We ran r²SCAN+rVV10 on NaSrP (No. 189) and found that its B is 42.2 GPa. When Bi2Se2Cl7 (No. 85) is calculated with r²SCAN+rVV10, the B is 24.7 GPa. When Ca6N2Te3 (R-3c) is calculated with r²SCAN+rVV10, the B is 51.5 GPa. When Hf4PtGa (No. 124) is calculated with r2SCAN meta-GGA, the B is 140 GPa.